monoclinic Hf₂TiC₃ (P2/m, No. 10), vanadium-on-Ti substitution, substituted fraction x = 1/4 by PBE (remark: doubtful: it includes the strain energy of another functional's geometry) -> substitutional energy 1.21 eV
monoclinic SnPtS₂Se₂ (C2/m, No. 12) by PET-OMat-S+D3(BJ) (machine-learned potential) -> minimum optical phonon frequency ω_min at the Γ point (imaginary modes negative) 79.23 1/cm
Ga3AsPN (P21) by PBEsol (remark: doubtful) -> hole effective mass (harmonic mean over directions) 0.439 m_0
SnSi2Ge3 (Imm2), neutral Si-on-Sn antisite, 30-atom cell by PBE -> mean outward displacement of first-shell atoms from the defect site -0.181 Å, max. displacement of host atoms 0.185 Å